DFT results

r2SCAN+rVV10 run on tetragonal barium scandium antimonide BaScSb (space group I4/mmm, no. 139) finished: average Bader volume of Ba = 31.7 Å³, average Bader volume of Sc = 19.4 Å³, average Bader volume of Sb = 46.8 Å³
r2SCAN+rVV10 run on BaBe2SnCl8 (space group R-3) finished: shortest Be–Cl bond length = 2.00 Å, shortest Sn–Cl bond length = 2.85 Å, shortest Ba–Cl bond length = 3.32 Å
r2SCAN+rVV10 shifted to the HSE06 gap run on monoclinic MnAs2Te4 (space group C2/m, no. 12) finished: calculated absorption onset energy minus bandgap = 0.33 eV, photon energy hν at the 10 per micron onset of direct absorption = 1.38 eV, absorption coefficient at 589 nm from direct transitions = 59 per μm, ideal solar conversion efficiency of a 0.5 micron thick PV cell without phonon-assisted absorption = 21.4 %
r2SCAN meta-GGA run on SrY5Zn6 (space group Cmmm) finished: volume = 23.5 Å^3/atom
HSE06 hybrid DFT run on monoclinic sodium silver uranium sulfide Na2Ag2US4 (space group C2/m, no. 12) finished: calculated E_g = 2.34 eV
r2SCAN meta-GGA run on cubic La-Ru-In compound La4RuIn12 (space group Im-3m, no. 229) finished: shear elastic modulus = 34.5 GPa, modulus of elasticity = 87.8 GPa, Poisson's ratio σ = 0.27, ρ = 7.69 g/cc, bulk modulus under hydrostatic loading = 64.2 GPa, elastic anisotropy (universal index) = 0.00
r2SCAN meta-GGA run on orthorhombic W-Fe-Ru-Ir compound WFeRuIr (space group Pmmm, no. 47) finished: CIE L* = 84, a* (CIELAB colour) = 0.00, yellowness (b*) = 0.00, chroma C* = 0.00
r2SCAN meta-GGA run on Sc3Ag3Au2 (space group P-62m) finished: real dielectric function ε_1(633 nm) = -7.0, imaginary part of the dielectric constant at a wavelength of 633 nm = 17
r2SCAN meta-GGA run on tetragonal Ti-Mn-Bi compound Ti4MnBi2 (space group I4/mcm, no. 140) finished: density of states at the Fermi energy including spin-orbit interaction = 0.41 per eV per atom
r2SCAN meta-GGA run on orthorhombic Ba-Pd-Ga compound Ba4PdGa3 (space group Pmm2, no. 25) finished: ⟨q_Bader⟩(Ba) = 1.07 e, ⟨q_Bader⟩(Pd) = -1.36 e, ⟨q_Bader⟩(Ga) = -0.97 e
r2SCAN+rVV10 run on monoclinic potassium uranium selenide K2USe3 (space group C2/m, no. 12) finished: volume = 30.6 Å^3/atom
r2SCAN meta-GGA run on monoclinic barium platinum aluminum oxide Ba3PtAl10O20 (space group C2/m, no. 12) finished: volume = 12.5 Å^3/atom
r2SCAN+rVV10 run on monoclinic Zr2AsSe6 (space group C2/m, no. 12) finished: ⟨q_Bader⟩(Zr) = 2.01 e, ⟨q_Bader⟩(As) = 0.67 e, ⟨q_Bader⟩(Se) = -0.78 e
r2SCAN+rVV10 run on Y6IrI10 (space group P-1) finished: magnetic moment at the Ir site = -0.05 μ_B
r2SCAN+U run on tetragonal barium strontium manganese oxide BaSrMn2O5 (space group P4/mmm, no. 123) finished: compression modulus = 132 GPa
r2SCAN meta-GGA run on La6Mg5Al (space group Cmmm) finished: ⟨q_Bader⟩(La) = 0.73 e, ⟨q_Bader⟩(Mg) = -0.53 e, ⟨q_Bader⟩(Al) = -1.74 e
HSE06 hybrid DFT run on NaSrScF6 (space group P-31c) finished: calculated E_g = 9.36 eV
r2SCAN+U run on cubic bismuth copper cobalt oxide BiCu3Co4O12 (space group Im-3, no. 204) finished: stiffness matrix element C11 = 453 GPa, stiffness matrix element C12 = 138 GPa, stiffness matrix element C44 = 115 GPa
r2SCAN meta-GGA run on CaPt5As2 (space group Immm) finished: volume = 17.6 Å^3/atom
r2SCAN+U run on monoclinic strontium manganese fluoride SrMnF5 (space group C2/c, no. 15) finished: stiffness matrix element C11 = 130 GPa, stiffness matrix element C12 = 26.8 GPa, stiffness matrix element C13 = 51.3 GPa, stiffness matrix element C22 = 110 GPa, stiffness matrix element C23 = 57.4 GPa, stiffness matrix element C33 = 84.7 GPa
r2SCAN meta-GGA run on In2Sn (space group I4/mmm) (remark: metallic, and in good metals electrons carry most of the heat) finished: B/G = 9.14, longitudinal wave velocity = 2.60 km/s, shear-wave speed c_s = 0.80 km/s, average sound speed v_avg = 0.92 km/s, Debye temperature = 91 K, κ_ph,min = 0.26 W/mK
r2SCAN meta-GGA run on orthorhombic silver rhodium oxide AgRhO3 (space group Pmma, no. 51) finished: bulk resistivity times mean free path along the axis where the product is largest = 55.3 ×10⁻¹⁶ Ω m²
r2SCAN meta-GGA run on Na5AcO4 (space group C2/m) finished: electron density-of-states effective mass = 0.38 m_0, effective density of states in the conduction band at 300 K = 5.8e+18 cm^-3, energy offset of the second conduction band from the first = 2.13 eV, m_h* = 1.8 m_0, m_dh* = 11 m_0, N_V (300 K) = 9.2e+20 cm^-3
r2SCAN meta-GGA run on orthorhombic W-Rh-Pt compound WRhPt2 (space group Pmmn, no. 59) finished: stiffness matrix element C44 = 127 GPa, stiffness matrix element C55 = 106 GPa, stiffness matrix element C66 = 54.1 GPa